Simulation summary

With r2SCAN on HSE06 geometries, we obtain for H at an interstitial site neighboring a missing N atom in c-BN (defect charge +1, electron spin 1/2, point symmetry close to C_3v) a net spin magnetization summed over all B sites of 0.73 electrons, a net spin magnetization summed over all H sites of 0.16 electrons and a net spin magnetization summed over all N sites of 0.11 electrons.